{"formula": "monoclinic AlZn12Mg3OF31", "sg": "Cm, #8", "xc": "HSE06", "calculated band gap [eV]": 4.89}
{"formula": "hexagonal InBaGe4N7 (11-20) surface", "sg": "P63mc, #186", "xc": "r2SCAN", "ionization potential (IP) [eV]": 5.67}
{"formula": "hexagonal NaBC", "sg": "P-6m2, #187", "xc": "r2SCAN", "calculated density [g/cm^3]": 2.68, "E_compound − E_competing phases [meV/atom]": 27, "cohesive energy (E_coh) [eV per atom]": 5.07}
{"formula": "trigonal In3Ni2", "sg": "P-3m1, #164", "xc": "r2SCAN", "shear modulus of elasticity [GPa]": 55, "tensile modulus [GPa]": 142}
{"formula": "tetragonal Ra3Ge2Si2Se", "sg": "I4cm, #108", "xc": "r2SCAN+rVV10", "E_form [eV per atom]": -0.93}
{"formula": "trigonal SrK2O2", "sg": "P-3m1, #164", "xc": "r2SCAN+rVV10", "V/N [Å³ per atom]": 19.5}
{"formula": "BaRu2O6", "sg": "P-31m", "xc": "r2SCAN", "shear modulus of elasticity [GPa]": 38, "tensile modulus [GPa]": 100}
{"formula": "tetragonal bismuth(III) arsenate (BiAsO4)", "sg": "I41/amd, #141", "xc": "a calculation of effective masses (r2SCAN on HSE06's structure, without spin-orbit coupling)", "energy separation to the next band at the valence band maximum [eV]": 0.38}
{"formula": "garnet La3Li3Te2O12", "xc": "HSE06", "E_form [eV per atom]": -2.39}
{"formula": "orthorhombic InZn2LiTe4", "sg": "Pmn21, #31", "xc": "HSE06", "calculated band gap [eV]": 2.21}
{"formula": "trigonal SnMgCa3Te5", "sg": "P3m1, #156", "xc": "r2SCAN+rVV10", "calculated density [g/cm^3]": 4.58, "E_compound − E_competing phases [meV/atom]": 80, "cohesive energy (E_coh) [eV per atom]": 3.78}
{"formula": "orthorhombic Sc5Sb4Se", "sg": "Immm, #71", "xc": "r2SCAN", "calculated density [g/cm^3]": 5.37, "E_compound − E_competing phases [meV/atom]": 10, "cohesive energy (E_coh) [eV per atom]": 4.54, "total density of states (TDOS) at EF [per eV per atom]": 0.26}
{"formula": "rhombohedral Zr2HfCaC2N2 (0001) surface", "sg": "R3m, #160", "xc": "r2SCAN", "surface formation energy [J/m2]": 2.08}
{"formula": "rhombohedral TiScN2", "sg": "R-3m, #166", "case": "He interstitial (He_i)", "xc": "r2SCAN", "remark": "in a cell of 16 atoms", "binding energy of a single interstitial He atom [eV]": -4.03, "relaxation volume Ω_rel of an interstitial helium atom [Å^3]": 5.2}
{"formula": "rhombohedral Ti2B2C", "sg": "R-3m, #166", "xc": "r2SCAN", "net spin moment [μB/atom]": 0.00}
{"formula": "Li8Ti12B32Cl", "sg": "R-3m", "xc": "r2SCAN", "E_form [eV per atom]": -0.90}
{"formula": "sulvanite NbCu3Te4", "xc": "r2SCAN", "E_form [eV per atom]": -0.36}
{"formula": "GdNbO4", "sg": "I41/amd", "xc": "r2SCAN", "calculated density [g/cm^3]": 5.78, "E_compound − E_competing phases [meV/atom]": 111, "cohesive energy (E_coh) [eV per atom]": 6.94}
{"formula": "Ac2TeSe2", "sg": "I-42d", "xc": "r2SCAN", "net spin moment [μB/atom]": 0.00}
{"formula": "monoclinic Be2ZnMgTe4", "sg": "P21, #4", "xc": "r2SCAN+rVV10", "V/N [Å³ per atom]": 26.3}
{"formula": "monoclinic ZnCuAgSiS4 (120) surface", "sg": "P21/c, #14", "xc": "the study of adsorption in HSE06 (starting from r2SCAN's structures)", "HSE06 adsorption energy of CO [eV]": -0.52}
{"formula": "La2Mn3O9", "sg": "C2/m", "xc": "r2SCAN", "E_form [eV per atom]": -2.63}
{"formula": "monoclinic ZnPt2 (100) surface", "sg": "P2/m, #10", "xc": "r2SCAN", "surface formation energy [J/m2]": 1.60}
{"formula": "rhombohedral Na3PO3S", "sg": "R3c, #161", "xc": "r2SCAN", "E_form [eV per atom]": -2.07}
{"formula": "orthorhombic CoThGe2 (110) surface", "sg": "Cmcm, #63", "case": "nonmagnetic calculation", "xc": "r2SCAN", "surface formation energy [J/m2]": 1.43}
{"formula": "hexagonal Zr4C3Bi", "sg": "P63/mmc, #194", "xc": "r2SCAN", "bulk modulus B0 [GPa]": 163}
{"formula": "monoclinic CoFeSi2", "sg": "P21, #4", "xc": "revTPSS", "V/N [Å³ per atom]": 10.6}
{"formula": "MgIn10Se16", "sg": "P-4m2", "xc": "r2SCAN+rVV10", "E_form [eV per atom]": -0.73}
{"formula": "trigonal Sn5Mg2Te8", "sg": "P-3m1, #164", "xc": "r2SCAN", "bulk modulus B0 [GPa]": 22}
{"formula": "monoclinic Mn16BeSr7F48", "sg": "Cm, #8", "xc": "HSE06", "calculated density [g/cm^3]": 3.61, "E_compound − E_competing phases [meV/atom]": 50}
{"formula": "tetragonal Al2Ga4MnTa (112) surface", "sg": "P-4m2, #115", "case": "slab: large", "xc": "RPBE", "H adsorption energy (RPBE) [eV]": -0.26}
{"formula": "tetragonal garnet calcium metagermanate", "xc": "HSE06", "net spin moment [μB/atom]": 0.00}